Simulation summary

According to AM05, orthorhombic samarium chromite has a longitudinal sound velocity of 6.50 km/s, a shear sound velocity of 3.50 km/s and a Debye temperature θ_D of 521 K.